DFT results

cubic gallium arsenide, point defect Na_Ga, charge -1, spin 1/2, about C3v symmetry, nucleus: Na with 4 As at 2.65 to 2.68 Å, part of the defect, 2.68 Å from the atom with the most spin; HSE06 (remark: the isotropic part lacks core polarization); ²³Na Fermi contact term 15.9 MHz; anisotropic ²³Na hyperfine constant b (A∥ = a + 2b) 9.04 MHz
alpha-quartz SiO2 [P3221], N on O's site next to interstitial Na, charge -1, spin 1/2, about C1 symmetry, nucleus: Na with 3 O at 2.25 to 2.27 Å and 1 N at 2.28 Å, part of the defect, 2.8 Å from the atom with the most spin; r2SCAN on HSE06 geometries (remark: this charge is never the stable one; the isotropic part lacks core polarization); ²³Na Fermi contact term 97.2 MHz; anisotropic ²³Na hyperfine constant b (A∥ = a + 2b) 8.10 MHz